First-principles data

bare Ru(0001), N atom (bonded to 3 Ru of the surface) of adsorbed atomic N, coverage 0.99 per nm²
functional: r²SCAN on r²SCAN+rVV10 geometries
initial-state Bader charge of N (no core hole): -0.84 e
net Bader charge of the core-ionized nitrogen atom, core-hole charge included: -0.89 e
screening electrons gained by the adsorbate with the core hole (Bader count, which overstates charge transfer): 1.05

OH/H-terminated Si(100)-(2×1) (one of each per dimer, all OH on the same side of the dimer row), N atom (in C12H33HfN4; bonded to 2 C and Hf; accepting an H bond from O; one of 3 alike) of reacted Hf(NEtMe)4 (turned into C12H33HfN4 (with H from the slab, on O)), coverage 0.42 × 10¹⁴ cm⁻²
functional: r²SCAN on r²SCAN+rVV10 geometries
remark: other products may be lower
initial-state Bader charge of N (no core hole): -1.26 e
net Bader charge of the core-ionized nitrogen atom, core-hole charge included: -1.20 e
screening electrons gained by the adsorbate with the core hole (Bader count, which overstates charge transfer): 0.16
peak-to-peak variation of the initial-state nitrogen 1s shift among like atoms: 0.37 eV

bare W(110), N atom (in NH; bonded to H, and to 3 W of the surface) of reacted NH2 (split into NH (on W) and H (on W)), coverage 0.88 per nm²
functional: r²SCAN on r²SCAN+rVV10 geometries
remark: other products may be lower
initial-state Bader charge of N (no core hole): -1.46 e
net Bader charge of the core-ionized nitrogen atom, core-hole charge included: -1.34 e
screening electrons gained by the adsorbate with the core hole (Bader count, which overstates charge transfer): 0.69

β-Si3N4 (0001) with surface densities of 6.0 nm⁻² for NH2 and 6.0 nm⁻² for NH, surface N atom (bonded to H and Si, and to Hf of the adsorbate; accepting an H bond from N; 0.1 Å above the adsorbate-free surface's top heavy atom) beside the adsorbed product of the step N-Hf(NEtMe)3* + N2H4 → N-Hf(NEtMe)2(NHNH2)* + HNEtMe (earlier: Hf(NEtMe)4 binds at N-H and loses NEtMe as HNEtMe), coverage 0.67 × 10¹⁴ cm⁻²
functional: r²SCAN on r²SCAN+rVV10 geometries
remark: the product may have lower forms
initial-state Bader charge of N (no core hole): -1.80 e
net Bader charge of the core-ionized nitrogen atom, core-hole charge included: -1.47 e

AlN(10-10) (clean surface), surface N atom (bonded to 3 Al, and to Si of the adsorbate; 0.2 Å above the adsorbate-free surface's top heavy atom) beside reacted SiHMe3 (split into C2H7Si (on Al and N) and CH3 (on Al)), coverage 1.08 × 10¹⁴ cm⁻²
functional: r²SCAN on r²SCAN+rVV10 geometries
remark: other products may be lower
initial-state Bader charge of N (no core hole): -2.38 e
net Bader charge of the core-ionized nitrogen atom, core-hole charge included: -1.77 e

h-BN (P63/mmc), interstitial H, at the measured lattice, charge +1
functional: r2SCAN meta-GGA
net atomic charge from Bader analysis for one N atom 1.0 Å from the center of the defect: -2.00 e
mean Bader charge on 3 B atoms at 2.0 Å from the defect centre: 2.21 e
net atomic charge from Bader analysis for one B atom 2.1 Å from the center of the defect: 2.20 e
mean Bader charge on 3 N atoms at 2.5 Å from the defect centre: -2.22 e
mean Bader charge on 6 N atoms at 2.8 Å from the defect centre: -2.22 e
net atomic charge from Bader analysis for one B atom 3.2 Å from the center of the defect: 2.23 e

a-SiO2 with OH coverage of 4.1 nm⁻², N atom (in C12H31MoN4; bonded to 2 C and Mo) of reacted Mo(NtBu)2(NMe2)2 (turned into C12H31MoN4 (with H from the slab, on O)), coverage 0.34 × 10¹⁴ cm⁻²
functional: r²SCAN on r²SCAN+rVV10 geometries
remark: one small patch, and a learned potential made the glass; the surface is metastable, as it has a lower form; other products may be lower
initial-state Bader charge of N (no core hole): -1.18 e
net Bader charge of the core-ionized nitrogen atom, core-hole charge included: -1.17 e
screening electrons gained by the adsorbate with the core hole (Bader count, which overstates charge transfer): 0.09

NH2/H-terminated GaN(10-10) (one NH2 on each top-layer Ga, one H on each top-layer N), surface N atom (bonded to H and Ga, and to Si of the adsorbate; accepting an H bond from N, donating an H bond to N; 0.1 Å above the adsorbate-free surface's top heavy atom) beside the adsorbed product of the step N-H* + SiMe3(NMe2) → N-SiMe3* + HNMe2, coverage 1.01 × 10¹⁴ cm⁻²
functional: r²SCAN on r²SCAN+rVV10 geometries
remark: the product may have lower forms
initial-state Bader charge of N (no core hole): -1.76 e
net Bader charge of the core-ionized nitrogen atom, core-hole charge included: -1.45 e

a-InGaZnO4 with OH coverage of 6.9 nm⁻², N atom (bonded to 2 C and Sn; accepting an H bond from O) of intact adsorbed Sn(NMe2)4, coverage 0.86 × 10¹⁴ cm⁻²
functional: r²SCAN on r²SCAN+rVV10 geometries
remark: one small patch, and a learned potential made the glass; the surface is metastable, as it has a lower form; at best metastable, as a reacted form is lower
initial-state Bader charge of N (no core hole): -1.25 e
net Bader charge of the core-ionized nitrogen atom, core-hole charge included: -1.18 e
screening electrons gained by the adsorbate with the core hole (Bader count, which overstates charge transfer): 0.18

cubic diindium trioxide, N_i defect, charge +3, atom: N with 2 O at 1.28 Å, part of the defect
functional: r2SCAN meta-GGA
ground-state partial charge on nitrogen from Bader analysis: 0.53 e

(010)-oriented monoclinic ZrO2 between two (001)-oriented TiN electrodes with O added at an areal density of 5.5 nm⁻², N atom (bonded to 4 Ti at 1.98 to 2.18 Å; 2.2 Å from the defect's centre; in the electrode's outer plane) at a Ti vacancy (in the electrode's outer plane) in a stack
functional: r2SCAN meta-GGA
remark: one small model of the interface; includes a wider rearrangement of the stack; atoms move off their sites
ground-state atoms-in-molecules (AIM) charge on N: -1.57 e

NiAl(110) (clean surface), N atom (bonded to 2 C and Al) of intact adsorbed Al(NMe2)3, coverage 1.08 × 10¹⁴ cm⁻²
functional: r²SCAN on r²SCAN+rVV10 geometries
initial-state Bader charge of N (no core hole): -1.49 e

TiN(100) (clean surface), surface N atom (bonded to 5 Ti, and to Hf of the adsorbate; 0.2 Å above the adsorbate-free surface's top heavy atom) beside intact adsorbed HfI4, coverage 0.86 × 10¹⁴ cm⁻²
functional: r²SCAN on r²SCAN+rVV10 geometries
initial-state Bader charge of N (no core hole): -1.89 e
net Bader charge of the core-ionized nitrogen atom, core-hole charge included: -1.56 e

0.5 ML O(3-fold hollow)/Mo(110)-(2×1), N atom (in C2H8NSi; bonded to 2 C and Si, and to Mo of the surface) of reacted SiH3(NMe2) (split into C2H8NSi (on Mo and O) and H (on Mo)), coverage 0.89 × 10¹⁴ cm⁻²
functional: r²SCAN on r²SCAN+rVV10 geometries
remark: other products may be lower
initial-state Bader charge of N (no core hole): -1.51 e
net Bader charge of the core-ionized nitrogen atom, core-hole charge included: -1.33 e
screening electrons gained by the adsorbate with the core hole (Bader count, which overstates charge transfer): 0.33

bare rutile-phase TiO2 (110) substrate, N atom (in C2H6N; bonded to 2 C, and to Ti of the surface) of the adsorbed product of the step SiMe3(NMe2) → SiMe3* + NMe2*, coverage 0.87 × 10¹⁴ cm⁻²
functional: r²SCAN on r²SCAN+rVV10 geometries
remark: the product may have lower forms
initial-state Bader charge of N (no core hole): -1.19 e
net Bader charge of the core-ionized nitrogen atom, core-hole charge included: -1.17 e
screening electrons gained by the adsorbate with the core hole (Bader count, which overstates charge transfer): 0.46

gaseous tetrakis(dimethylamido)hafnium (Hf(NMe2)4), N atom (bonded to 2 C and Hf; one of 4 alike), isolated molecule
functional: r²SCAN on r²SCAN+rVV10 geometries
initial-state Bader charge of N (no core hole): -1.32 e
net Bader charge of the core-ionized nitrogen atom, core-hole charge included: -1.20 e